Calculated properties

Crystal  Space group  Functional  States at the Fermi level per eV per atom of its element (Ca 3d)  States at the Fermi level per eV per atom of its element (Rh 4d)  States at the Fermi level per eV per atom of its element (P 3p)
CaRh2P2  I4/mmm  r2SCAN meta-GGA  0.26  1.00  0.35